DFT results

- Ga4GeSb2Se (I-42m, #121), at T = 300 K: r²SCAN+rVV10 phonon thermal conductivity along the a axis 10 W/m·K, lattice thermal conductivity κl in the b direction 10 W/m·K, c-axis lattice thermal conductivity 9.3 W/m·K
- CoCrB2O6 (R-3, #148), at T = 600 K: r²SCAN+U phonon thermal conductivity along the a axis 21 W/m·K, lattice thermal conductivity κl in the b direction 21 W/m·K, c-axis lattice thermal conductivity 18 W/m·K
- BaLa2Te5O14 (C2/c, #15), at T = 300 K: r²SCAN phonon thermal conductivity along the a axis 0.86 W/m·K, lattice thermal conductivity κl in the b direction 0.91 W/m·K, c-axis lattice thermal conductivity 1.2 W/m·K
- AgLaSrSe3 (Pnma, #62), at T = 300 K: r²SCAN+rVV10 phonon thermal conductivity 1.2 W/m·K, kL (no isotope scattering) 1.3 W/m·K, lattice thermal conductivity of a polycrystal with 100 nm grains 0.95 W/m·K, lattice component of thermal diffusivity 0.84 mm²/s, volumetric specific heat at constant volume 1.47 MJ/(m³ K), heat-capacity-weighted anharmonic phonon linewidth as a percentage of frequency 2.4
- MgBa2SbAs (Cmc2_1, #36), at T = 600 K: r²SCAN+rVV10 phonon thermal conductivity 0.71 W/m·K, kL (no isotope scattering) 0.71 W/m·K, lattice thermal conductivity of a polycrystal with 100 nm grains 0.58 W/m·K, lattice component of thermal diffusivity 0.60 mm²/s, volumetric specific heat at constant volume 1.18 MJ/(m³ K), heat-capacity-weighted anharmonic phonon linewidth as a percentage of frequency 6.1
- Ru2MnBa3O9 (P-3m1, #164), at T = 300 K: r²SCAN+U phonon thermal conductivity 4.7 W/m·K, kL (no isotope scattering) 4.7 W/m·K, lattice thermal conductivity of a polycrystal with 100 nm grains 3.4 W/m·K, lattice component of thermal diffusivity 1.8 mm²/s, volumetric specific heat at constant volume 2.58 MJ/(m³ K), heat-capacity-weighted anharmonic phonon linewidth as a percentage of frequency 2.1
- AlNaRb2As2 (Ibam, #72), at T = 300 K: r²SCAN+rVV10 phonon thermal conductivity along the a axis 2.0 W/m·K, lattice thermal conductivity κl in the b direction 1.1 W/m·K, c-axis lattice thermal conductivity 3.0 W/m·K
- Ca2Ge7O16 (P-4b2, #117), at T = 300 K: r²SCAN phonon thermal conductivity 2.6 W/m·K, kL (no isotope scattering) 2.7 W/m·K, lattice thermal conductivity of a polycrystal with 100 nm grains 2.3 W/m·K, lattice component of thermal diffusivity 1.1 mm²/s, volumetric specific heat at constant volume 2.44 MJ/(m³ K), heat-capacity-weighted anharmonic phonon linewidth as a percentage of frequency 1.6
- magnesium sulfide (MgS) (R3m, #160), at T = 600 K: r²SCAN phonon thermal conductivity 14 W/m·K, kL (no isotope scattering) 15 W/m·K, lattice thermal conductivity of a polycrystal with 100 nm grains 9.4 W/m·K, lattice component of thermal diffusivity 8.1 mm²/s, volumetric specific heat at constant volume 1.76 MJ/(m³ K), heat-capacity-weighted anharmonic phonon linewidth as a percentage of frequency 1.9
- SrGeS2 (Pmc2_1, #26), at T = 300 K: r²SCAN phonon thermal conductivity along the a axis 2.9 W/m·K, lattice thermal conductivity κl in the b direction 2.1 W/m·K, c-axis lattice thermal conductivity 1.9 W/m·K
- NbEuNaKO5 (P4/nmm, #129), at T = 300 K: r²SCAN phonon thermal conductivity along the a axis 3.6 W/m·K, lattice thermal conductivity κl in the b direction 3.6 W/m·K, c-axis lattice thermal conductivity 2.4 W/m·K
- PtGaCrO6 (P42nm), at 300 K: r²SCAN (remark: metallic, and in good metals electrons carry most of the heat; the lattice part leaves out scattering by electrons, so may be too high) phonon thermal conductivity 21 W/m·K, kL (no isotope scattering) 21 W/m·K, lattice thermal conductivity of a polycrystal with 100 nm grains 11 W/m·K, lattice component of thermal diffusivity 7.2 mm²/s, volumetric specific heat at constant volume 2.97 MJ/(m³ K), heat-capacity-weighted anharmonic phonon linewidth as a percentage of frequency 1.0
- L12 Mn3Ir (Pm-3m), at 600 K: r²SCAN (remark: These force constants put the top of the spectrum at 283 cm⁻¹, where frozen waves give 303, so the fit is doubtful; metallic, and in good metals electrons carry most of the heat; the lattice part leaves out scattering by electrons, so may be too high) phonon thermal conductivity 5.7 W/m·K, kL (no isotope scattering) 5.7 W/m·K, lattice thermal conductivity of a polycrystal with 100 nm grains 4.8 W/m·K, lattice component of thermal diffusivity 1.9 mm²/s, volumetric specific heat at constant volume 2.93 MJ/(m³ K), heat-capacity-weighted anharmonic phonon linewidth as a percentage of frequency 1.8
- Hf3O3N2 (Cm, #8), at T = 300 K: r²SCAN phonon thermal conductivity 15 W/m·K, kL (no isotope scattering) 15 W/m·K, lattice thermal conductivity of a polycrystal with 100 nm grains 7.0 W/m·K, lattice component of thermal diffusivity 6.5 mm²/s, volumetric specific heat at constant volume 2.25 MJ/(m³ K), heat-capacity-weighted anharmonic phonon linewidth as a percentage of frequency 1.4
- Y5Ge4 (Cmce, #64), at T = 600 K: r²SCAN (remark: metallic, and in good metals electrons carry most of the heat; by r2SCAN, their part is 6.7 W/(m K) at 300 K; the lattice part leaves out scattering by electrons, so may be too high) phonon thermal conductivity 1.3 W/m·K, kL (no isotope scattering) 1.3 W/m·K, lattice thermal conductivity of a polycrystal with 100 nm grains 1.1 W/m·K, lattice component of thermal diffusivity 0.75 mm²/s, volumetric specific heat at constant volume 1.68 MJ/(m³ K), heat-capacity-weighted anharmonic phonon linewidth as a percentage of frequency 2.9
- Ca4BiSbO (I4mm), at 300 K: r²SCAN+rVV10 phonon thermal conductivity 2.1 W/m·K, kL (no isotope scattering) 2.1 W/m·K, lattice thermal conductivity of a polycrystal with 100 nm grains 1.4 W/m·K, lattice component of thermal diffusivity 1.4 mm²/s, volumetric specific heat at constant volume 1.51 MJ/(m³ K), heat-capacity-weighted anharmonic phonon linewidth as a percentage of frequency 7.2
- BiAl2Sb (I-42d, #122), at T = 300 K: r²SCAN+rVV10 phonon thermal conductivity along the a axis 19 W/m·K, lattice thermal conductivity κl in the b direction 19 W/m·K, c-axis lattice thermal conductivity 17 W/m·K
- SrFeP2O7 (P21/c), at 300 K: r²SCAN+U phonon thermal conductivity along the a axis 2.5 W/m·K, lattice thermal conductivity κl in the b direction 2.3 W/m·K, c-axis lattice thermal conductivity 1.8 W/m·K
- HfGeS4 (Cmc2_1, #36), at T = 300 K: r²SCAN+rVV10 phonon thermal conductivity along the a axis 24 W/m·K, lattice thermal conductivity κl in the b direction 1.6 W/m·K, c-axis lattice thermal conductivity 5.3 W/m·K
- Ca4SrP8 (C2/m, #12), at T = 600 K: r²SCAN phonon thermal conductivity along the a axis 2.1 W/m·K, lattice thermal conductivity κl in the b direction 1.8 W/m·K, c-axis lattice thermal conductivity 2.6 W/m·K
- DySCl (P2_1/c, #14), at T = 600 K: r²SCAN phonon thermal conductivity 1.4 W/m·K, kL (no isotope scattering) 1.4 W/m·K, lattice thermal conductivity of a polycrystal with 100 nm grains 1.2 W/m·K, lattice component of thermal diffusivity 0.83 mm²/s, volumetric specific heat at constant volume 1.66 MJ/(m³ K), heat-capacity-weighted anharmonic phonon linewidth as a percentage of frequency 5.1
- ordered Sr0.5Ca0.5As (P-62m, #189), at T = 600 K: r²SCAN+rVV10 phonon thermal conductivity along the a axis 2.1 W/m·K, lattice thermal conductivity κl in the b direction 2.1 W/m·K, c-axis lattice thermal conductivity 2.1 W/m·K
- stibioclaudetite (SbAsO3), at T = 300 K: r²SCAN+rVV10 phonon thermal conductivity along the a axis 3.5 W/m·K, lattice thermal conductivity κl in the b direction 1.4 W/m·K, c-axis lattice thermal conductivity 3.0 W/m·K
- Eu4OBr6 (P6_3mc, #186), at T = 300 K: r²SCAN+rVV10 phonon thermal conductivity along the a axis 0.66 W/m·K, lattice thermal conductivity κl in the b direction 0.66 W/m·K, c-axis lattice thermal conductivity 0.63 W/m·K
- Cd2HgS3 (Cmc2_1, #36), at T = 300 K: r²SCAN+rVV10 phonon thermal conductivity 1.3 W/m·K, kL (no isotope scattering) 1.3 W/m·K, lattice thermal conductivity of a polycrystal with 100 nm grains 0.99 W/m·K, lattice component of thermal diffusivity 0.87 mm²/s, volumetric specific heat at constant volume 1.53 MJ/(m³ K), heat-capacity-weighted anharmonic phonon linewidth as a percentage of frequency 3.0
- CrGeS3 (P2_1/m, #11), at T = 600 K: r²SCAN+rVV10 phonon thermal conductivity along the a axis 4.2 W/m·K, lattice thermal conductivity κl in the b direction 6.3 W/m·K, c-axis lattice thermal conductivity 0.69 W/m·K
- Ca3Si2P4 (P21/c), at 300 K: r²SCAN phonon thermal conductivity along the a axis 6.1 W/m·K, lattice thermal conductivity κl in the b direction 5.6 W/m·K, c-axis lattice thermal conductivity 7.2 W/m·K
- CrB-type YGe, at T = 600 K: r²SCAN (remark: metallic, and in good metals electrons carry most of the heat; by r2SCAN, their part is 26 W/(m K) at 300 K; the lattice part leaves out scattering by electrons, so may be too high) phonon thermal conductivity 6.8 W/m·K, kL (no isotope scattering) 7.1 W/m·K, lattice thermal conductivity of a polycrystal with 100 nm grains 5.6 W/m·K, lattice component of thermal diffusivity 3.8 mm²/s, volumetric specific heat at constant volume 1.80 MJ/(m³ K), heat-capacity-weighted anharmonic phonon linewidth as a percentage of frequency 1.3
- IrNiBiO6 (P4_2nm, #102), at T = 300 K: r²SCAN+U phonon thermal conductivity 11 W/m·K, kL (no isotope scattering) 12 W/m·K, lattice thermal conductivity of a polycrystal with 100 nm grains 6.4 W/m·K, lattice component of thermal diffusivity 4.2 mm²/s, volumetric specific heat at constant volume 2.72 MJ/(m³ K), heat-capacity-weighted anharmonic phonon linewidth as a percentage of frequency 1.2
- MnSrGe2O6 (C2/c, #15), at T = 600 K: r²SCAN+U phonon thermal conductivity along the a axis 2.5 W/m·K, lattice thermal conductivity κl in the b direction 2.2 W/m·K, c-axis lattice thermal conductivity 2.8 W/m·K
- gallium arsenate (GaAsO4) (I4_1md, #109), at T = 300 K: r²SCAN phonon thermal conductivity along the a axis 12 W/m·K, lattice thermal conductivity κl in the b direction 12 W/m·K, c-axis lattice thermal conductivity 20 W/m·K
- TiEu2O5 (Pnma, #62), at T = 600 K: r²SCAN phonon thermal conductivity 3.2 W/m·K, kL (no isotope scattering) 3.2 W/m·K, lattice thermal conductivity of a polycrystal with 100 nm grains 2.4 W/m·K, lattice component of thermal diffusivity 1.2 mm²/s, volumetric specific heat at constant volume 2.76 MJ/(m³ K), heat-capacity-weighted anharmonic phonon linewidth as a percentage of frequency 4.7